Calculations on Cs₄Cu₃AgO₄ (space group Fmm2) with DFT (LDA) yield an E_f of -1.03 eV per atom.
With DFT-HSE06, we obtain for Cu₃NiO₄ (space group Fmmm) an E_f of -0.84 eV per atom.
With DFT (LDA), we obtain for Hf₂Ti₂Mn₃Ir (space group Pmmm) (remark: doubtful: it includes the strain energy of another functional's geometry) an E_f of -0.42 eV per atom.
With DFT-PBEsol, we obtain for Si₃C₂ (space group Imm2) an E_f of -0.03 eV per atom.
With HSE06+D3(BJ), we obtain for a 2D sheet of ZrSnS₂Te₂ (space group Pm) (layer number N = 1) (remark: doubtful: it includes the strain energy of another functional's geometry) an E_f of -0.69 eV per atom.
Calculations on Co2N (space group P-31m) with DFT-HSE06 (remark: doubtful: it includes the strain energy of another functional's geometry) yield an E_f of 0.59 eV per atom.
With MACE-MPA-0 (machine-learned potential), we obtain for PbSbO₂I (space group Cmcm) an E_f of -1.27 eV per atom.
With MS-B86bl, we obtain for anti-CdCl2-type Y₂C (remark: doubtful: it includes the strain energy of another functional's geometry) an E_f of -0.38 eV per atom.
With DFT-r2SCAN, we obtain for BaAgSbSe3 (space group P21/m) an E_f of -0.94 eV per atom.
Calculations on SrBiF₅ (space group C2/c) with DFT-r2SCAN yield an E_f of -3.32 eV per atom.
With MACE-MPA-0 (machine-learned potential), we obtain for Hf₄CoP (space group P4/mcc) an E_f of -0.63 eV per atom.
Calculations on Ti₅Se₃S (space group Cm) with PET-OMAD-S (machine-learned potential) yield an E_f of -1.22 eV per atom.
Calculations on AuCu₂ (space group I4/mmm) with MACE-MPA-0 (machine-learned potential) yield an E_f of -0.02 eV per atom.
Calculations on AcCuTeO₆ (space group P312) with MACE-MPA-0 (machine-learned potential) yield an E_f of -1.79 eV per atom.
Calculations on In4Ga4N7As (space group Pm) with PET-OMAD-S (machine-learned potential) yield an E_f of -0.12 eV per atom.
Calculations on La₃Ag₂Zn (space group P4/mmm) with DFT (LDA) (remark: doubtful: it includes the strain energy of another functional's geometry) yield an E_f of -0.21 eV per atom.
Calculations on Ta5Nb6Pd (space group Immm) with MACE-MPA-0 (machine-learned potential) yield an E_f of -0.06 eV per atom.
Calculations on Ga3BN4 (space group P-43m) with DFT-PBEsol yield an E_f of -0.61 eV per atom.
With DFT-r2SCAN, we obtain for Ta₄Ti₃VFe₄ (space group P2/m) (remark: doubtful) an E_f of -0.09 eV per atom.
With DFT-HSE06, we obtain for a 2D sheet of CoTeI (space group Pmmn) (layer number N = 1) (remark: doubtful: it includes the strain energy of another functional's geometry) an E_f of -0.25 eV per atom.
With MACE-MPA-0 (machine-learned potential), we obtain for Co2PtNi4 (space group Imm2) an E_f of -0.01 eV per atom.
With DFT (LDA), we obtain for CuGeSiP₃ (space group Cm) (remark: doubtful: it includes the strain energy of another functional's geometry) an E_f of -0.18 eV per atom.
Calculations on Sc₄TaPN₄ (space group Immm) with DFT-PBEsol yield an E_f of -1.69 eV per atom.
Calculations on HfZrTa₂Se₈ (space group C2/m) with r²SCAN+D3(BJ) yield an E_f of -1.21 eV per atom.